compound, symmetry, case, method, remark, result
Ta₅Cr, "Cmmm, #65", -, r²SCAN+rVV10, -, density of states N(E) averaged over approximately E_F ± 0.2 eV 1.123 states/eV per atom
Mo₃N₂, "R-3c, #167", "(10-11) surface, d_slab = 8.3 Å", DFT-HSE06, doubtful: it includes the strain energy of another functional's geometry, surface energy σ 2.3 J/m^2